DFT results

InGa5P3Sb3 (P3m1), at 1 GPa | PET-MAD-S 1.6+D3(BJ) (machine-learned potential) | volume: 24.5 Å³/atom
Cs2CdCl2Br2 (I4/mmm) | PBEsol (remark: without LO-TO splitting) | highest zone-center phonon frequency: 212 cm-1
Mg2La2Ag3AuIn2 (C2) | PBEsol | bulk modulus: 70 GPa
ordered AgIn0.5Al0.5SSe (C2) | r²SCANh | volume: 24.4 Å³/atom
CdRuNiPb (F-43m) | SevenNet-0 (machine-learned potential) | shear modulus (Hill average): 22.87 GPa | Young's modulus (Hill average): 64.72 GPa | elastic constant C11: 140.7 GPa | elastic constant C12: 119.8 GPa | elastic constant C44: 38.47 GPa | Poisson's ratio (Hill average): 0.415
ordered Sb2S0.5Se0.5Te2 (Cm) | PBEsol+D3(BJ) | volume: 27.9 Å³/atom
SrAsH (R3m) | PBEsol+D3 | bulk modulus: 40 GPa
HfZrMoCo (P4mm) | r2SCAN (remark: without LO-TO splitting) | highest zone-center phonon frequency: 215 cm-1
CsAgC2 (C2/m) | r2SCAN | mean electronic relative permittivity: 3.092 | long-wavelength refractive index (mean over directions): 1.758
In2Ti2O7 (C2/m) | PBEsol | volume: 13.7 Å³/atom
InGaZnO4 (R3m), +1.5% uniaxial strain along [1-100] | r2SCAN | mean transverse strain: -0.519 %
Ba2MnH7 (Cm) | PET-OMat-S+D3(BJ) (machine-learned potential) | formation energy: -0.40 eV/atom
SrGeNb2O8 (C2/m) | HSE06 | formation energy: -2.53 eV/atom
LiCdAlTe3 (Cm) | GAM | transverse speed of sound in a polycrystal: 1.729 km/s | elastic Debye temperature: 176.9 K
Cd5HgS6 (P31m), on the lattice of Cd5HgSe6 | LDA | calculated smallest direct gap: 0.351 eV
Tl2BaPtO4 (I-4m2) | r2SCAN | formation energy: -1.14 eV/atom
Zr2AgAuZn2 (P-6m2), at 2.5 GPa | r²SCAN+rVV10 | density of states within about 0.2 eV of the Fermi level: 0.529 states/eV per atom
GeSi2 (Imma), -1% biaxial strain in the (001) plane | PBEsol | calculated smallest direct gap: 0.848 eV
ScIr2In (P4/mmm) | PET-OMat-S (machine-learned potential) | bulk modulus: 174 GPa
wolframite-type ScNbO4 (P2/c), +2% biaxial strain in the (001) plane | r2SCAN | energy relative to the unstrained cell: 8.410 meV/atom | mean in-plane stress, positive in tension: 5.627 GPa
ordered K2PtSe0.5S1.5 (C2) | r²SCAN+SOC (remark: doubtful) | hole mass (harmonic mean over directions): 1.692 m_e
pyrite-type NiS2 | PET-OMAD-S (machine-learned potential) | shear modulus (Hill average): 45.56 GPa | Young's modulus (Hill average): 120.0 GPa | elastic constant C11: 162.7 GPa | elastic constant C12: 82.58 GPa | elastic constant C44: 49.65 GPa | Poisson's ratio (Hill average): 0.317
HfTeH2 (R3m) | LDA | volume: 13.0 Å³/atom
SrCaPt2Ga (C2) | HISS | calculated band gap: 0.00 eV